DFT results

Task: estimate the DFT-r2SCAN result for amorphous Co55P25Zr15B5 (remark: a learned potential made the glass).
Answer: material density 7.332 g cm⁻³, mean coordination number (MCN) 11.3, bond length averaged over all bonds 2.557 angstrom and formation energy -0.422 eV per atom